[rev-vdW-DF2] the reaction Cu(P(CH3)3)(acac)* → Cu(P(CH3)3)* + acac* on Al-terminated θ-CuAl2(001) precovered with 1.6 acac per nm², 1.83 nm² cell, acac: acetylacetonate (remark: this method missed its lab check on clean surfaces' barriers; the layer rearranges into a higher form than its reference, and a lower one may exist; any barrier to entering the layer is left out; only an estimate, as no saddle converged): transition-state energy relative to the gas-phase reactant = -3.50 eV
[RPBE//rev-vdW-DF2] surface reaction H2O2(ads) → 2 OH(ads) on Rh(111) with 1.9 preadsorbed Cp ligands per nm², slab cell with a surface area of 1.57 nm² (remark: any barrier to entering the layer is left out): transition-state energy relative to the gas-phase reactant = 0.00 eV
[RPBE//rev-vdW-DF2] dissociation of adsorbed Ni(PF3)4 into adsorbed Ni(PF3)3 and PF3 on the Al/Ni-terminated NiAl(110) surface bearing 11.0 H atoms per nm², slab cell with a surface area of 1.64 nm²: transition-state energy relative to the gas-phase reactant = 1.56 eV, transition-state energy relative to that on the clean surface, both referenced to the gas phase = -0.09 eV
[RPBE//rev-vdW-DF2] the reaction N2H4* → 2 NH2* on Ru(10-15) precovered with 5.9 C2H5 per nm², 1.35 nm² cell (remark: the layer has a lower arrangement that the search missed; the layer rearranges into a higher form than its reference, and a lower one may exist; the search may have missed a lower arrangement of the layer; any barrier to entering the layer is left out): transition-state energy relative to the gas-phase reactant = 0.91 eV
[optB88-vdW//rev-vdW-DF2] dissociation of adsorbed Mo(C6H6)(CO)3 to adsorbed Mo(CO)3 and C6H6 on the Mo(110) surface with NH preadsorbed at a coverage of 9.1 nm⁻², slab cell with a surface area of 1.75 nm² (remark: the same calculation in rev-vdW-DF2 missed its lab check on clean surfaces' barriers; counts from the reactant's rearranged layer; the top may be too high, as its layer is in a higher form than the reactant's; only an estimate, as no saddle converged): transition-state energy relative to the gas-phase reactant = -1.42 eV
[r2SCAN+rVV10//rev-vdW-DF2] elementary reaction SiCl4* → SiCl3* + Cl* on the Si-terminated (111) surface of C54-phase TiSi2 at a preadsorbed F coverage of 13.2 nm⁻², slab cell with a surface area of 1.36 nm² (remark: the same calculation in rev-vdW-DF2 missed its lab check on clean surfaces' barriers; the layer has a lower arrangement that the search missed; the barrier may be too high, as the path starts above the reactants' lowest state; the surface itself rearranges; counts from the reactant's rearranged layer; the top may be too high, as its layer is in a higher form than the reactant's; the search may have missed a lower arrangement of the layer; may include a further rebuilding of the surface; the layer is metastable): transition-state energy relative to the gas-phase reactant = 2.50 eV, transition-state energy relative to that on the clean surface, both referenced to the gas phase = 2.14 eV
[r2SCAN+rVV10//rev-vdW-DF2] reaction CO* → C* + O* on Al/Co-terminated CoAl(110) precovered with 6.6 AlCl per nm², slab cell with a surface area of 0.91 nm² (remark: the same calculation in rev-vdW-DF2 missed its lab check on clean surfaces' barriers; any barrier to entering the layer is left out; the slab's lower magnetic state isn't used): transition-state energy relative to the gas-phase reactant = -0.32 eV
[r2SCAN+rVV10//rev-vdW-DF2] Cl transfer to the surface (TaCl5* → TaCl4* + Cl*) on the Al-terminated Al3Ta(110) slab with a preadsorbed Ta layer of 17.9 atoms nm⁻², slab cell with a surface area of 1.4 nm² (remark: the same calculation in rev-vdW-DF2 missed its lab check on clean surfaces' barriers; further bonds break past the saddle): transition-state energy relative to the gas-phase reactant = -7.75 eV, transition-state energy relative to that on the clean surface, both referenced to the gas phase = -5.54 eV